DFT results

Calculations on the Kr + Xe system (two neutral atoms in free space) (for the lowest-energy unrestricted determinant found) with scalar-relativistic r2SCAN yield a net number of unpaired electrons at 2.2 Å of 0.00, a net number of unpaired electrons at 2.4 Å of 0.00, a net number of unpaired electrons at 2.6 Å of 0.00, a net number of unpaired electrons at 2.8 Å of 0.00, a net number of unpaired electrons at 3 Å of 0.00 and a net number of unpaired electrons at 3.25 Å of 0.00.